Within r²SCAN+rVV10 with HSE06 band edges, MoSeTe on PtSTe (remark: this method failed a lab check: barrier for holes) is found to have a valence band lineup (bottom layer measured from the top layer) of 0.0907 eV.
a GeSe/MoSi2N4 heterobilayer was studied in r²SCAN+rVV10 with HSE06 band edges (remark: this method failed a lab check: barrier for holes), where its valence band lineup (bottom layer measured from the top layer) equals -1.04 eV.
a Mo0.75W0.25Se2/BiClTe heterobilayer was studied in r²SCAN+rVV10 with HSE06 band edges (remark: this method failed a lab check: barrier for holes), where its valence band lineup (bottom layer measured from the top layer) equals -0.419 eV.
Within r²SCAN+rVV10 with HSE06 band edges, a GeI2/In2Se3-up heterobilayer (remark: this method failed a lab check: barrier for holes) is found to have a valence band lineup (bottom layer measured from the top layer) of -0.571 eV.